TiTaH (P2)
functional: r²SCAN
ρ: 10.10 g/cm3
formation energy with respect to competing phases: 96 meV/atom
cohesive energy: 5.18 eV atom⁻¹
density of states at the Fermi level: 0.72 per eV per atom

MgRh<sub>2</sub>Be<sub>4</sub> (I4/mmm)
functional: PBE
ρ: 5.55 g/cm3
formation energy with respect to competing phases: 57 meV/atom
cohesive energy: 4.37 eV atom⁻¹
density of states at the Fermi level: 0.28 per eV per atom